Computed values

Q: What does PET-OMat-S (machine-learned potential) give for a neutral Y-on-Ni antisite (site 3 of 4) in Y3PtNi8 (space group Cm) (36-atom cell, from the pure elements)?
A: The formation enthalpy is 1.4 eV.

Q: What does HSE06 hybrid DFT give for a neutral Ti-site vacancy (V_{Ti}) in TiIn2O5 (space group Cmcm) (32-atom cell, chemical potentials of the pure elements)?
A: The formation enthalpy is 12.8 eV.

Q: What does BLYP give for a neutral Ta-site vacancy (V_{Ta}) in Sn6Ta6La (space group P6/mmm) (26-atom cell, chemical potentials of the pure elements) (remark: doubtful: it includes the strain energy of another functional's geometry)?
A: The formation enthalpy is 1.1 eV.

Q: What does r2SCAN meta-GGA give for a neutral Mg vacancy in MgZrCu4 (space group F-43m) (24-atom cell, from the pure elements)?
A: The formation enthalpy is 1.6 eV.

Q: What does r2SCAN meta-GGA give for a neutral Se-site vacancy (V_{Se}) in a sheet of SnPd5Se2 (32-atom cell, chemical potentials of the pure elements) (remark: doubtful)?
A: The formation enthalpy is 1.7 eV.

Task: estimate the SevenNet-l3i5 (machine-learned potential) result for a neutral As-site vacancy (V_{As}) in Cu3AsTe4 (space group I-42m) (32-atom cell, chemical potentials of the pure elements).
Answer: formation enthalpy 1.3 eV

Q: What does DFT (PBEsol) give for a neutral K-site vacancy (V_{K}) (site 1 of 2) in ThSrK2S4 (space group P2/m) (48-atom cell, chemical potentials of the pure elements)?
A: The formation enthalpy is 3.5 eV.

Task: estimate the DFT-LDA result for a neutral N interstitial in Pd3Tl2S2 (space group R-3m) (28-atom cell, from the pure elements) (remark: doubtful: it includes the strain energy of another functional's geometry).
Answer: formation enthalpy 1.5 eV

Task: estimate the MACE-MPA-0 (machine-learned potential) result for the neutral P self-interstitial (P_{i}) in TaP (space group I4_1md) (P-rich limit, 36-atom supercell).
Answer: formation enthalpy 2.7 eV

Q: What does BEEF-vdW give for a neutral O vacancy (site 3 of 4) in Mg6CdZnO8 (space group C2/m) (32-atom cell, from the pure elements) (remark: doubtful: it includes the strain energy of another functional's geometry)?
A: The formation enthalpy is 4.3 eV.

Task: estimate the r2SCAN meta-GGA result for a neutral Zr-site vacancy (V_{Zr}) in Al2GaZr (space group P4/mmm) (32-atom cell, chemical potentials of the pure elements) (remark: doubtful).
Answer: formation enthalpy 1.5 eV

Task: estimate the r2SCAN meta-GGA result for a neutral Ir vacancy (8-fold site) in MgIr2Sn2 (space group Pmmn) (30-atom cell, from the pure elements).
Answer: formation enthalpy 1.0 eV

Task: estimate the SG4 result for a neutral La-on-Pt antisite defect (La_{Pt}) (4-fold site) in InPt3La2Ge4 (space group P-4m2) (30-atom cell, chemical potentials of the pure elements) (remark: doubtful: it includes the strain energy of another functional's geometry).
Answer: formation enthalpy 1.7 eV

Task: estimate the r²SCAN+D3(BJ) result for a neutral Te-site vacancy (V_{Te}) in ZnTe (space group P-3m1) (Zn-rich limit, 36-atom supercell).
Answer: formation enthalpy 1.7 eV

Q: What does HSE06 hybrid DFT give for the neutral Zn self-interstitial (Zn_{i}) in ordered Cd0.8Zn0.2Te (space group I-4) (30-atom cell, chemical potentials of the pure elements) (remark: doubtful: it includes the strain energy of another functional's geometry)?
A: The formation enthalpy is 2.1 eV.

Task: estimate the HSE06 hybrid DFT result for a neutral Cd-on-S antisite defect (Cd_{S}) (next to 1 Be) in Cd3BeS2Te2 (space group R3m) (32-atom cell, chemical potentials of the pure elements) (remark: doubtful: it includes the strain energy of another functional's geometry).
Answer: formation enthalpy 4.7 eV